TiGaF6 (R-3), Sn on the Ti site, 1 in 4 by PBEsol => ΔE_sub 3.14 eV
Sr4Zr4O11 (P1), Y substituting for Zr (site 4 of 4), 1 in 8 by PBEsol (remark: doubtful: the cell isn't fully relaxed) => ΔE_sub -0.32 eV
Sr2Ni3AuSb4 (C222), Si on the Sb site (site 1 of 3), 1 in 12 by r2SCAN => ΔE_sub 0.23 eV
chalcopyrite cadmium germanium arsenide (I-42d), Y on the Cd site, 1 in 10 by PBEsol => ΔE_sub -0.71 eV
ScZn2 (P6_3/mmc), In on the Zn site (6-fold site), 1 in 24 by SevenNet-l3i5 (machine-learned potential) => ΔE_sub -0.03 eV
CN (Pnnm), B on the C site, 1 in 16 by PBEsol => ΔE_sub -1.79 eV
Ti2PdAl8 (P4/mmm), Hf on the Ti site, 1 in 8 by r2SCAN-L (remark: doubtful: it includes the strain energy of another functional's geometry) => ΔE_sub 0.06 eV
SnSi6Ge7 (Cm), Bi on the Ge site (site 7 of 7), 1 in 21 by MS-PBEl (remark: doubtful: it includes the strain energy of another functional's geometry) => ΔE_sub 1.81 eV
Sn3O4 (P21/c), Au substituting for Sn (3-fold site), 1 in 12 by rev-vdW-DF2 (remark: doubtful: it includes the strain energy of another functional's geometry) => ΔE_sub 4.36 eV
La2PdAu3Ge4 (C222), Cd on the Au site (4-fold site), 1 in 9 by r2SCAN (remark: doubtful: it includes the strain energy of another functional's geometry) => ΔE_sub 0.53 eV
SrZrGeO5 (C2/c), Ta on the Zr site, 1 in 4 by MACE-MPA-0 (machine-learned potential) => ΔE_sub 1.09 eV
A15 Nb3Pt (Pm-3n), Ni substituting for Pt, 1 in 8 by r2SCAN => ΔE_sub 1.54 eV